Calculated properties

Formula; System; Functional; Remark; ⁶⁷Zn quadrupole coupling C_Q (eQV_zz/h) [MHz]
amorphous GaZnO_x (Ga/Zn = 1/5); "Zn atom (bonded to 4 O; 2.73 Å from the defect) at an O vacancy (charge +2; the missing O was bonded to 1 Ga and 2 Zn; nearest metals Ga at 2.4 Å, Zn at 2.7 Å, Zn at 2.7 Å, Zn at 2.7 Å and Zn at 2.8 Å)"; LAK on r²SCAN geometries; "such values missed their lab check; a learned potential made the glass"; -14.1
a-InGaZnO (In:Ga:Zn = 5:1:6); "Zn atom (bonded to 5 O; 3.71 Å from the defect) at an O vacancy with one H 3.2 Å away (charge -1; as H on metal; the missing O was bonded to 1 In, 1 Ga and 1 Zn; the metals nearest to the vacant site are In at 1.7 Å, In at 2.0 Å, In at 2.3 Å, Zn at 2.3 Å and Zn at 3.7 Å)"; LAK on r²SCAN geometries; "such values missed their lab check; a learned potential made the glass; the structure isn't a minimum in HSE06; metals trap two of the electrons, and in HSE06 such forms are almost never as stable as charge +1"; -13.5